Simulation summary

PET-OMAD-S (machine-learned potential) gives trigonal Al2GaIn3Sb6 (P3m1) (remark: without LO-TO splitting) a maximum zone-center phonon frequency (no LO-TO splitting) of 315 cm^-1.
DFT-PBE gives hexagonal NiFeGe a lattice parameter along the a axis of 4.081 Å, a cell length c of 5.103 Å, a D_calc of 8.444 g/cc, a ⟨dNN⟩ of 2.421 Å, a min. Ni–1NN distance of 2.356 Å and a maximum distance from Ni to its first-shell neighbors of 2.679 Å. Experiment gives it a = 4.016, c = 5.082 Å (MnGeNi type, hexagonal).
DFT-PBE predicts that rhombohedral HfZn2GeO6 (R3) has a cell volume per atom of 10.9 A^3/atom.
DFT-PBE gives monoclinic Pd5CoGe2Si (Pm) a D_calc of 9.512 g/cc, a ⟨dNN⟩ of 2.461 Å, a lattice parameter along the a axis of 6.652 Å, a cell length b of 3.460 Å, a cell length c of 6.673 Å and a cell angle beta (conventional cell) of 119.7 degrees.
PBE+rVV10L gives rhombohedral PbSiP2 (R3m) (pressurized to 8 GPa) a cell volume per atom of 21.7 A^3/atom.
DFT-PBEsol predicts that tetragonal AlZr2N3 (I4/mmm) has a cell volume per atom of 10.9 A^3/atom.
PET-MAD-S 1.6+D3(BJ) (machine-learned potential) predicts that InGaSb2 (Cm) (Cm order with 54% unlike pairs) has a ΔEf of -0.18 eV atom⁻¹.
PBE+D3(BJ) predicts that trigonal WTaS2Se2 (P3m1) has a DOS within ~0.2 eV of EF of 0.430 states/eV per atom.
DFT-PBEsol predicts that YAlO3 (Pnma) (-1% uniaxial strain along [001]) (remark: doubtful) has an electron effective mass m* of 1.73 m₀.
HSE06@PBE gives orthorhombic sodium metagermanate (Cmc21) a computed electronic band gap of 4.85 eV.
PET-OMat-S (machine-learned potential) gives cubic tantalum(III) nitride (Fm-3m) (cell parameters taken from ZrN) a longitudinal sound velocity vl (polycrystalline) of 4.630 km/s, a polycrystalline shear wave velocity of 2.015 km/s and a Debye temperature from elastic constants of 294.9 K.
DFT-PBEsol gives Ba2SrTi3O9 (Amm2) (remark: doubtful) a hole effective mass (harmonic mean over directions) of 1.186 m₀.